[DFT (r2SCAN)] Ca3GaGe2 (space group Pnma): resistivity times mean free path along worst axis = 123 ×10⁻¹⁶ Ω m²
[r2SCAN+rVV10] La10Sb3Te3 (space group P-62m): width of hyperbolic range = 0.00 eV, mean interband ε2 from 800 to 2500 nm = 28
[DFT (r2SCAN)] Y3Ni4Zn4 (space group Immm): formation energy = -0.38 eV/atom
[DFT (r2SCAN)] Mg3AuSn (space group Pmma): absorption of a small sphere in water (400 to 700 nm) = 9.5 μm²/μm³, absorption of a small sphere in water (700 to 1350 nm) = 3.5 μm²/μm³
[DFT (r2SCAN)] Ta3AlB8 (space group P6/mmm): elastic constant (C11) = 597 GPa, elastic constant (C12) = 71.2 GPa, elastic constant (C13) = 167 GPa, elastic constant (C33) = 397 GPa, elastic constant (C44) = 116 GPa
[r2SCAN+U] MgNiPt2O6 (space group Cmmm): volume = 10.6 Å³/atom
[DFT (r2SCAN)] Y(CN2)F (space group Cmcm): elastic constant (C11) = 215 GPa, elastic constant (C12) = 48.1 GPa, elastic constant (C13) = 81.3 GPa, elastic constant (C22) = 110 GPa, elastic constant (C23) = 56.4 GPa, elastic constant (C33) = 160 GPa
[r2SCAN+rVV10] C17H14CuN3S (space group P-1): energy above hull = 221 meV/atom, cohesive energy = 5.11 eV/atom, density = 1.69 g/cm³